Computed values

lutetium tin carbide Lu$_3$SnC in Pm-3m, (210) surface plane; r2SCAN+rVV10; work function φ 3.55 eV
Sc$_6$TeSe$_5$ in P-6m2; r2SCAN; magnetization M 0.00 μ_B/atom
yttrium sulfide Y$_3$S$_2$ in R-3m; r2SCAN; cell volume per atom 24.1 Å³/atom
ZnB2Se4 in I-4, No. 82; r2SCAN+rVV10; cell volume per atom 18.4 Å³/atom